Ba2PdHgO4 in No. 123; SevenNet-0 (machine-learned potential); softest optical mode frequency at q = 0 (negative if unstable) 15.70 cm-1
In4PO4Cl in No. 12; SevenNet-l3i5 (machine-learned potential); volume per atom 18.4 Å³/atom
CoNiSi2 in P21; DFT (PBEsol); theoretical density 6.689 g/cc; average nearest-neighbor distance ⟨dNN⟩ 2.318 Å; a-axis length 4.413 Å; b-axis length 4.422 Å; cell parameter along the c axis 4.422 Å; conventional-cell β 90.24 °
SiGe2 in No. 187; AM05; E_f 0.03 eV per atom
Ta2Pt2S5Se3 in No. 6; DFT (PBEsol); density of electronic states g(E) within roughly 0.4 eV on either side of the Fermi level 0.238 states/eV per atom
NbTaC in No. 160; SevenNet-0 (machine-learned potential); bulk modulus 235 GPa
GeSi2O6 in No. 5; DFT (PBE); calculated min. direct gap 4.538 eV
Pd2SnSi in No. 31; r2SCAN meta-GGA; density of electronic states g(E) within roughly 0.2 eV on either side of the Fermi level 0.228 states/eV per atom
In2AlP2Sb in No. 119; HSE06@PBE; calculated electronic band gap 0.89 eV
Fe3Co2Ni in No. 123, -2.4% (001) biaxial strain; AM05; density of electronic states g(E) within roughly 0.2 eV on either side of the Fermi level 1.120 states/eV per atom; spin polarisation in the vicinity of the Fermi level -77.01 %; maximum spin magnetic moment on a single atom 2.665 μB; strain energy per atom 2.741 meV atom⁻¹; average in-plane normal stress (+ tensile, − compressive) -0.539 GPa
W2GeSi3 in No. 8, uniaxial strain ε = +1% along [001]; r²SCAN+rVV10; density of electronic states g(E) within roughly 0.2 eV on either side of the Fermi level 0.083 states/eV per atom
WTiCV in No. 160; PET-MAD-S 1.6 (machine-learned potential); volume per atom 13.0 Å³/atom
Pb2SSe, nanosheet, biaxially strained in plane by +2%; r2SCAN meta-GGA; E_vac − E_VBM 4.66 eV
InGa2BP4 in No. 156; GFN1-xTB (tight binding); volume per atom 20.6 Å³/atom
B2 CsF; DFT-LDA; Voigt–Reuss–Hill shear modulus 15.92 GPa; Hill-averaged Young's modulus 42.39 GPa; total energy with respect to the NaCl-type structure 56.62 meV atom⁻¹; Poisson's ratio (Hill) 0.332; vs lab value: CsF (NaCl structure, Fm-3m): shear modulus 9.61 GPa (polycrystal, 298 K, Voigt-Reuss-Hill average of single-crystal constants, from single-crystal elastic constants), Young's modulus 25.41 GPa (polycrystal, 298 K, Voigt-Reuss-Hill average of single-crystal constants, from single-crystal elastic constants), Poisson's ratio 0.323 (polycrystal, 298 K, Voigt-Reuss-Hill average of single-crystal constants, from single-crystal elastic constants)
Li3SeS2 in No. 123, pressure: 20 GPa; DFT (PBE); a-axis length 2.732 Å; cell parameter along the c axis 9.955 Å; theoretical density 3.662 g/cc; average nearest-neighbor distance ⟨dNN⟩ 2.500 Å; shortest bond length from Se to its first coordination sphere 2.682 Å; d_max from Se to its first coordination shell 2.732 Å